LAK run on ordered Al₀.₇₅In₀.₂₅Te (I-42m, #121) (remark: doubtful: it includes the strain energy of another functional's geometry) finished: enthalpy of mixing ΔH_mix from the I4/mcm end members InTe and AlTe = 125.7 meV per atom